DFT results

At the r²SCAN+rVV10 level, the InP(110)-supported Zn_6 cluster (bare support) (lowest-energy flat-lying configuration) (remark: the flat form isn't level) shows a shortest intracluster Zn–Zn distance of 2.33 Å, a shortest distance to a surface P atom of 2.29 Å, a cluster charge by Bader (QTAIM) partitioning of 1.24 e, a sum of the Hirshfeld spin moments of the cluster atoms of 0.0 μ_B and an adhesion energy from a single-point free-cluster reference at the supported geometry (positive if bound) of 6.48 eV.
According to rev-vdW-DF2 on r²SCAN+rVV10 geometries, the reaction Si-C + HBr → Si-Br + H-C of one molecule with one Si-C bond in amorphous SiOC (9 at.% C, no H, modeled as Si$_{42}$C$_{10}$O$_{64}$) (one low-product-energy Si–C bond of 1.97 Å, attacked Si with 3 O and 1 C neighbours, leaving C with 4 Si neighbours, bond angles of 100°, 110° and 111° to it at the leaving C) (remark: not checked against measurements; the glass is a bond-switching model) has a ΔE(free molecule + empty glass → pre-reaction complex) of -0.44 eV.
At the harmonic transition-state theory on optB88-vdW//rev-vdW-DF2 level, Ru–ligand bond scission on Al/Ru-terminated RuAl(110) (Ru(cyclo[CCHCHCHCHCH])* → Ru* + cyclo[CCHCHCHCHCH]*) (remark: the same calculation in rev-vdW-DF2 missed its lab check on barriers; the saddle has no imaginary mode on a rigid slab) shows a log10 of the reverse rate constant in s⁻¹ at 300 °C, per site at unit coverages of 9.0.
At the DD-PBE0 on HSE06 geometries level, the Cu–La complex (Cu$_{i}$–La$_{Hf}$) in monoclinic hafnium oxide (P2$_{1}$/c, monoclinic) (charge -1, spin 1/2, about C1 symmetry, nucleus: Cu with 3 O at 1.94 to 2.23 Å and 4 Hf at 2.59 to 2.77 Å, part of the defect and with the most spin) (remark: not checked against measurements; this charge is never the stable one) shows a nuclear quadrupole coupling constant e²qQ/h of ⁶³Cu of -52.3 MHz.
According to LAK on r²SCAN geometries, a Zn atom (bonded to 4 O; 2.43 Å from the defect) at interstitial H (charge +1; as a hydroxyl; nearest metals Zn at 2.4 Å, Ga at 2.5 Å, Zn at 2.6 Å, Zn at 2.6 Å and Zn at 2.8 Å) in a-GaZnO (Ga:Zn = 1:5) (remark: such values missed their lab check; a learned potential made the glass; includes a lasting rearrangement of the glass) has a ⁶⁷Zn quadrupolar coupling constant C_Q of -23.6 MHz.
At the hybrid DFT (HSE06) level, Y replacing Zn in sphalerite (zinc sulfide) (chemical potentials referenced to the elemental phases) (remark: a hybrid suits this metal reservoir poorly; not checked against measurements) shows a defect formation energy at mid-gap of -1.73 eV, a defect charge state q (E$_{F}$ at midgap) of 1 e and a defect formation energy at the valence band maximum (q = +1) of -3.42 eV.
At the DFT (r2SCAN) level, Ge_i in amorphous Cu$_{50}$Ta$_{50}$ (geometry-optimized from the largest cavities, site average) (remark: not checked against measurements; a learned potential made the glass) shows a dissolution energy relative to bulk Ge of -0.22 eV and a solution energy at the easiest hop's saddle against bulk Ge of 0.66 eV.
According to RPBE, diffusion of the pair of substitutional Al and a vacancy on Si sites along the (011) twin boundary in MnP-type NiSi (remark: not checked against measurements) has a ΔE$_{seg}$ (reference: same defect in bulk NiSi, negative = segregation favored) of -0.26 eV.
According to r²SCAN on HSE06 geometries, the N–Hf complex (N$_{O}$–Hf$_{Si}$) in alpha-quartz silica (charge +2, spin 1/2, about C1 symmetry, nucleus: N with 1 O at 1.32 Å, 1 Si at 1.80 Å and 1 Hf at 2.15 Å, part of the defect and with the most spin) (remark: in a test radical the isotropic part was over 25% off the all-electron value) has an a$_{iso}$(¹⁴N) of 46.0 MHz and a ¹⁴N anisotropic hyperfine constant b (A∥ = a + 2b) of 32.0 MHz.
According to ωB97M-V with measured sublimation enthalpies, the reaction Cu(hfac)2(g) + 8 HCHO(g) → Cu(s) + 3 C2H2(g) + 12 CO(g) + 12 HF(g) (hfac: hexafluoroacetylacetonate) (remark: this method missed its lab check) has a ΔH_298K for the reaction of 2.36 eV.
At the HSE06 on r²SCAN geometries level, a Zn atom (bonded to 4 O; 3.83 Å from the defect) at an O vacancy (charge +2; the missing O was bonded to 2 In and 2 Zn; nearest metals Zn at 2.0 Å, In at 2.4 Å, Zn at 2.6 Å, In at 2.9 Å and Zn at 3.3 Å) in a-InZnO (In:Zn = 1:5) (remark: such values missed their lab check; a learned potential made the glass) shows a ⁶⁷Zn quadrupolar coupling constant C_Q of 20.9 MHz.
According to PBEsol on HSE06 geometries, Si on C's site next to vanadium (V, which isn't a vacancy) on Si's site in 4H-SiC (P63mc) (4H polytype, charge 0, spin 1/2, on the quasi-cubic site of C and the quasi-cubic site of Si, about C1 symmetry, nucleus: Si with 4 C at 1.86 to 1.94 Å, 2.68 Å from the atom with the most spin) has a Voronoi spin population of the atom of 0.022 electrons.
According to rev-vdW-DF2, H/NiAl(110) (Al/Ni termination, Ni precoverage 22.4 nm⁻²) (in-plane cell area 0.94 nm²) has a net atoms-in-molecules (AIM) charge of the adsorbate of -0.22 e, a ΔWF on adsorption of -0.03 eV and a harmonic ν$_{max}$ of the adsorbate of 1271 1/cm.
At the PBE0-D3(BJ)/SMD//B3LYP-D4 level, aqueous-phase Si–N bond scission by F⁻/NH$_{4}$⁺ in the SiN_x model cluster Si(NH$_{2}$)(OH)$_{2}$-NH$_{2}$ (microsolvated by 3 additional H2O, c(preassociated etchant) = 1 mol/L, associative path) (remark: this method missed its lab check; ωB97M-V's Si-N barriers are far below those from measured etch rates) shows a Gibbs free energy barrier at 25 °C (largest rise from the reactants or any preceding minimum) of 40.3 kJ/mol and a log10(k$_{Eyring}$/s⁻¹) per bond at 25 °C with 1 mol/L pre-associated etchant of 5.7.
At the r²SCAN+rVV10 on r²SCAN geometries level, cleavage along a (10$\bar{1}$0) plane doped with P at N sites in gallium nitride (GaN) (P6$_{3}$mc, hexagonal) (wurtzite-type, 1 P per 4 planar primitive cells (1.51 at./nm²), electrically neutral cell, fracture through the 1.84 Å gap between atomic planes, Ga and N in the outermost layer of each face) (remark: not checked against measurements) shows a segregation energy per P atom from the bulk to the relaxed fracture surface (negative for an embrittler) of -2.18 eV, a change in relaxed work of separation ΔW$_{sep}$/W$_{sep}$,0 relative to the pure crystal of -12.8 % and a relaxed work of separation W$_{sep}$ (both surfaces combined) of 3.60 J/m².
According to optB86b-vdW on r²SCAN geometries, Re in solid solution in molybdenum mononitride (MoN) (Pnma, orthorhombic) (rich limits from the elemental reference phases or the onset of spontaneous vacancy formation, neglecting secondary compound phases) (remark: not checked against measurements; the perfect host can distort, which makes this less sure; this route is in doubt) has an activation energy for interstitial diffusion at equilibrium under Mo-rich conditions, referenced to the most stable site of 10.23 eV and an activation energy for interstitial diffusion at equilibrium under N-rich conditions, referenced to the most stable site of 11.30 eV.
At the hybrid DFT (HSE06) level, Si_S defect in a free-standing 1T-ZrS$_{2}$ monolayer (remark: such sites, shapes and spins missed their lab check) shows a Bader charge of the Si atom in charge state 0 of -0.20 e, a M$_{tot}$ (spin only, q = -1) of 1 μ_B, a nearest-neighbor Si–Zr distance in charge state -1 of 2.56 Å, a Bader charge of the Si atom in charge state -1 of -0.82 e, a M$_{tot}$ (spin only, q = -2) of 0.0 μ_B and a nearest-neighbor Si–Zr distance in charge state -2 of 2.56 Å.
According to r²SCAN+rVV10//rev-vdW-DF2, AlHI adsorbed on Al/Cu-terminated η2-CuAl(001) (axes b < c < a) (remark: the same calculation in rev-vdW-DF2 missed its lab check) has a formation energy using bulk aluminum and the gas-phase HI molecule as references of -2.05 eV.
At the rev-vdW-DF2 level, the reaction TiCpCl3* → TiCpCl2* + Cl* on Al-terminated Al3Ti(110) precovered with 17.1 H per nm² (1.4 nm² cell) (remark: this method missed its lab check on clean surfaces' barriers; the layer rearranges into a higher form than its reference, and a lower one may exist; the search may have missed a lower arrangement of the layer; it binds differently on the clean surface) shows a change in transition-state energy from the clean surface, with both energies relative to the gas of -0.26 eV.
At the ωB97M-V//ωB97X-D3(BJ) level, the protonolysis reaction GeH$_{2}$F$_{2}$(g) + HF(g) → GeHF$_{3}$(g) + H$_{2}$(g) (remark: this method missed its lab check on activation energies) shows an enthalpy of activation at 298 K (singlet pathway, from separated reactants) of 133.6 kJ/mol.
According to rev-vdW-DF2, an ordered monolayer of the carboxylic acid C19H38O2 (R-COOH → RCOO* + H*, R = octadecyl, H* on a surface anion) on clean AlN(10$\bar{1}$0) surface (4.32 molecules/nm², 2 per cell) (remark: not checked against measurements) has an average reaction energy per adsorbate (uncoated surface and gas as reference, negative = favourable) of -5.39 eV and a monolayer formation energy per unit area from the uncoated surface and the gas (negative if favourable) of -23.3 eV/nm².
At the HSE06 at r²SCAN's lattice level, the vacancy–N complex (v$_{La}$–N$_{O}$) in hexagonal lanthanum oxide (charge +1, at a 4-fold site of O, C1 symmetry, local vibrational mode: the 2nd highest of 3, an asymmetric O-N-O stretch) (remark: its lab check passed, but had no case like this) shows a harm. freq. of 928 1/cm.
According to DFT-PBEsol, randomly placed Si vacancies in CoSi (P213) (6.2 per 100 lattice sites, or 12% of the Si sites, begun with parallel moments) (remark: not fully relaxed) has a magnetic moment magnitude averaged over atoms of 0.07 μ_B and a maximum magnitude of the on-site magnetic moment of 1.00 μ_B.
According to PBEsol on r²SCAN+rVV10 geometries, a shorted capacitor of polar (Pca21) Hf0.5Zr0.5O2 (001) between W(110) electrodes (8 cation planes thick, ordered alloy, bcc W strained to fit the film, abrupt single-domain model, polarization counted from cubic fluorite, with Ta in place of the metal of the electrode's first plane at its top interface, at the bottom electrode) (remark: the same calculation in r2SCAN+rVV10 missed its lab check; includes any change in the interface's bonding) has a ΔΦ$_{B}$ for electrons (P away from electrode − P toward electrode) of -0.49 eV.